First-principles data

Hg1 Pb1 Te2 (C2/m, No. 12); PET-OMat-S (machine-learned potential); atomic volume: 34.9 Å³ per atom
ordered Sc2Si0.5Ge0.5Te (P2/m, No. 10); SCAN (remark: doubtful: it includes the strain energy of another functional's geometry); formation enthalpy: -1.09 eV/atom
Al1 In1 Mg1 O6 Pb1 (R3, No. 146); MACE-MPA-0 (machine-learned potential); softest optical mode frequency at q = 0 (negative if unstable): 144.7 cm^-1
SiSn (P63mc); r²SCAN; total energy with respect to the P3m1 structure: 14.06 meV per atom